Calculated properties

[r2SCAN on r2SCAN+rVV10 geometries] pristine Ir(111), surface Ir atom (bonded to 9 Ir, and to C of the adsorbate; 0.1 Å above the adsorbate-free surface's top heavy atom) beside intact adsorbed hexafluoroacetylacetone (enol), θ = 0.98 nm⁻²: Bader effective charge of iridium in the ground state = 0.03 e, QTAIM charge of Ir in the presence of the core hole, including the hole's charge = -0.13 e